formula, space group, system, functional, remark, result
W2SSe3, P3m1, -1% uniaxial strain along [1-100], DFT (r2SCAN), -, hole conductivity effective mass (directional harmonic mean) 0.755 m_0
Cs2Pb2Cl3Br3, P-4m2, -, optB88-vdW, -, hole conductivity effective mass (directional harmonic mean) 0.158 m_0
YScInN3, P-3m1, +3% biaxial (0001) strain at constant perpendicular cell length, DFT-PBE, -, hole conductivity effective mass (directional harmonic mean) 0.591 m_0; average of the two in-plane principal stresses (tension taken as positive) 11.13 GPa
K5AgS3, P-62m, -, DFT (LDA), doubtful, hole conductivity effective mass (directional harmonic mean) 4.375 m_0
Li16Ta2N8O, R-3, "(0001) biaxial strain, ε = -0.75%", DFT-PBE, -, hole conductivity effective mass (directional harmonic mean) 2.829 m_0; strain energy Es 0.650 meV/atom; average of the two in-plane principal stresses (tension taken as positive) -1.184 GPa
SrAl2TiO6, I-42m, -, DFT (r2SCAN), -, hole conductivity effective mass (directional harmonic mean) 1.065 m_0
CuAu-ordered GaAlAs2, P-4m2, "-1.5% biaxial strain in the (001) plane, other dimensions held", DFT (LDA), -, hole conductivity effective mass (directional harmonic mean) 0.170 m_0; strain energy Es 5.479 meV/atom; average of the two in-plane principal stresses (tension taken as positive) -2.729 GPa
K2NaGaP2, Ibam, uniaxial strain ε = -3% along [010], revPBE, doubtful, hole conductivity effective mass (directional harmonic mean) 2.200 m_0